Computed values

V-Cr-Al compound VCrAl (I4mm)
functional: DFT (r2SCAN)
mean atomic volume: 14.0 Å^3/atom

C₃₄H₂₈O₂ (P1̄)
functional: r2SCAN+rVV10
main component Vzz of the EFG tensor at O: -17.7 ×10²¹ V/m²
asymmetry parameter η of the O EFG tensor: 0.28
size of the O NMR quadrupolar coupling CQ: 11.0 MHz
position of the highest-frequency peak in the oxygen NQR spectrum: 3.24 MHz

thallium samarium tin bromide TlSmSnBr₆ (P312)
functional: hybrid DFT (HSE06)
remark: 4f levels left out
computed minimum direct energy gap: 4.03 eV
computed SOC-corrected band gap: 3.63 eV
computed direct band gap with SOC: 3.76 eV

Mg-Rh-Pt compound MgRhPt (Imma)
functional: DFT (r2SCAN)
elastic constant C11: 306 GPa
elastic constant C12: 93.9 GPa
elastic constant C13: 128 GPa
elastic constant C22: 266 GPa
elastic constant C23: 147 GPa
elastic constant C33: 236 GPa

yttrium aluminum oxide Y₄Al₄O₁₁ (Pm)
functional: DFT (r2SCAN)
closest Al–O contact distance: 1.88 Å
closest Y–O contact distance: 2.26 Å

potassium platinum uranium sulfide K₂Pt₃US₆ (Fmmm)
functional: DFT (r2SCAN)
centre of gravity of the occupied U 5f states with respect to the top of the valence band: -0.85 eV
sulfur 3p occupation number per atom: 4.6
centre of gravity of the occupied S 3p states with respect to the top of the valence band: -3.66 eV

barium gallium bismuth phosphide Ba₂GaBiP (P2₁/m)
functional: r2SCAN+rVV10
barium 5d density of states at the Fermi energy per eV per barium atom: 0.44
gallium 4s density of states at the Fermi energy per eV per gallium atom: 0.11
gallium 4p density of states at the Fermi energy per eV per gallium atom: 0.46
bismuth 6s density of states at the Fermi energy per eV per bismuth atom: 0.042
bismuth 6p density of states at the Fermi energy per eV per bismuth atom: 0.32
phosphorus 3p density of states at the Fermi energy per eV per phosphorus atom: 0.17

silver vanadium chloride AgVCl₆ (R3̄)
functional: DFT (r2SCAN)
valence-band separation Ev1 − Ev2: 0.12 eV

C₆H₁₈Si₂Te (C2/c)
functional: r2SCAN+rVV10
energy above the ground-state hull: 28 meV/atom
cohesive energy (E_coh): 3.95 eV/atom
volumetric mass density: 1.57 g/cc
ΔEf with SOC: -0.227 eV/atom

C₃H₄N₃ORbS₃ (P1̄)
functional: r2SCAN+rVV10
me* (DOS): 4.1 m0
CB effective density of states at 300 K: 2.1e+20 per cm³
energy offset of the second conduction band from the first: 0.18 eV
mh: 6.1 m0
hole density-of-states effective mass: 4.8 m0
effective density of states in the valence band at 300 K: 2.6e+20 per cm³

NaFeP₂O₇ (P2₁/c)
functional: r2SCAN+U
B0: 80 GPa

calcium tin sulfide Ca₂SnS₃ (P3̄m1)
functional: DFT (r2SCAN)
in-plane (ab) electron effective mass: 0.34 m0
electron effective mass along c: 1.3 m0

indium tungsten oxide InW₃O₉ (P6mm)
functional: r2SCAN+U
volumetric mass density: 7.44 g/cc

C₂₀H₄₀N₄P₂ (P1̄)
functional: r2SCAN+rVV10
nitrogen 2p occupation number per atom: 3.6
centre of gravity of the occupied N 2p states with respect to the top of the valence band: -5.68 eV

YPt2ZnGa2 (P-3m1)
functional: DFT (r2SCAN)
interband imaginary permittivity ε″ at 3 eV: 9.4
interband imaginary permittivity ε″ at 5 eV: 7.4

Cu-Ga compound Cu₅Ga₄ (P1̄)
functional: DFT (r2SCAN)
DOS at EF: 0.28 per eV per atom